With r²SCAN+rVV10, we obtain for the band of the bend of CH bonded to two C and Ru (mixed with the C-C stretch of CH bonded to two C and Ru; the 4th highest in wavenumber of 6 such; 2 modes per cell) at the reacting site after the step RuCp2 → Ru(C5H5)* + C5H5* on bare Mo(110) (1.1 nm² cell) (remark: such values missed their lab check in r2SCAN+rVV10; the product may have lower forms) a lower end of the band's harmonic frequency range of 1014 cm⁻¹ and a harmonic wavenumber of the highest mode in the band of 1024 cm⁻¹. Calculations on the band of the umbrella of CH3 bonded to Si (3 modes per cell) at the reacting site before the step O-SiMe3* + Sn(NMe2)4 → O-Sn(NMe2)3* + SiMe3(NMe2) (earlier: SiMe3(NMe2) binds at O-H and loses NMe2 as HNMe2) on (101) surface of α-cristobalite SiO₂ with 4.9 Q³ silanols/nm² (1.6 nm² surface cell) with r²SCAN+rVV10 (remark: such values missed their lab check in r2SCAN+rVV10) yield a lower end of the band's harmonic frequency range of 1268 cm⁻¹ and a harmonic wavenumber of the highest mode in the band of 1279 cm⁻¹. With r²SCAN+rVV10, we obtain for the band of the Si-N stretch of NH2 bonded to Si (2 modes per cell) at the reacting site after the step N-H* + Hf(NMe2)4 → N-Hf(NMe2)3* + HNMe2 on amorphous Si₃N₄ with 4.3 NH₂/nm² and 4.3 NH/nm² (1.2 nm² surface cell) (remark: such values missed their lab check in r2SCAN+rVV10; one small patch, and a learned potential made the glass; the product may have lower forms) a lower end of the band's harmonic frequency range of 819 cm⁻¹ and a harmonic wavenumber of the highest mode in the band of 826 cm⁻¹. Calculations on the band of the antisymmetric C-H stretch of CH3 bonded to Pt (4 modes per cell) at the reacting site after the step Pt(MeCp)Me3 → Pt(MeCp)Me2* + Me* on Ru(0001), with a quarter layer of O in hcp hollows (2×2) (1.0 nm² surface cell) with r²SCAN+rVV10 (remark: such values missed their lab check in r2SCAN+rVV10; the product may have lower forms) yield a lower end of the band's harmonic frequency range of 3084 cm⁻¹ and a harmonic wavenumber of the highest mode in the band of 3125 cm⁻¹.